First-principles data

We ran r²SCAN on Cd4Se2STe in Pmm2, no. 25 (uniaxial [100] strain of +3%) and found that its length of lattice vector a is 4.503 Å, its unit-cell edge length b is 8.776 Å, its cell parameter along the c axis is 5.998 Å, its density is 5.375 g/cm^3, its avg. NN distance rNN is 2.634 Å and its shortest Se–X distance (X in the first shell) is 2.663 Å.
When Ti2SrBaO6 in Fm-3m, no. 225 (uniaxial [111] strain of +3%) is calculated with rigid-ion Morse (force field) (remark: without LO-TO splitting), the highest phonon wavenumber at q = 0 (without LO–TO splitting) is 789 cm-1.
When Nb3Si in Pm-3m, no. 221 is calculated with LDA (remark: doubtful: it includes the strain energy of another functional's geometry), the heat of formation is -0.26 eV/atom.
We ran PET-OMAD-S (machine-learned potential) on GaN ((0001) in-plane biaxial strain of +2%) and found that its strain energy is 11.21 meV/atom and its average in-plane stress (σxx + σyy)/2 (tensile > 0) is 7.549 GPa.
When NbAlMg4O8 in I-4, no. 82 (shear strain of +2.25% between the [001] and [100] directions) is calculated with r²SCAN, the calculated lowest direct band-gap energy E_dir is 4.104 eV.
We ran r²SCAN+rVV10 on HgCdSTe in P3m1, no. 156 ((0001) in-plane biaxial strain of +2%) and found that its strain energy is 5.286 meV/atom and its average in-plane stress (σxx + σyy)/2 (tensile > 0) is 1.453 GPa.
We ran PBE on Zr2NbO6 in I4/mmm, no. 139 and found that its DOS within ~0.2 eV of EF is 0.540 states/eV per atom.
When Al4NPAs2 in I-4, no. 82 is calculated with MACE-MPA-0+D3(BJ) (machine-learned potential), the compression modulus is 109 GPa.